Computed values

formula; symmetry; system; theory; remark; heat of formation [eV atom⁻¹]
Cr₄CaS₈; R3̄m; spin-polarized, FM; r2SCAN; doubtful: it includes the strain energy of another functional's geometry; -1.1
ScGa₂BN₄; Cm; -; PBE; doubtful: it includes the strain energy of another functional's geometry; -0.5